Compound; Symmetry; Functional; Remark; Site magnetic moment (max.) [μB]; Saturation magnetization [T]; Magnitude of the spin polarization at the Fermi level [%]
SrW3; Immm; r²SCAN; the magnetic order is undecided; 0.25; 0.01; 1